Computed values

compound & system & theory & remark & ionization potential [eV] \\
\hline
CdI2 & freestanding sheet, biaxial strain ε∥ = +1% & vdW-DF2 & - & 6.76 \\
GeSe & freestanding sheet & DFT-PBEsol & doubtful & 5.68 \\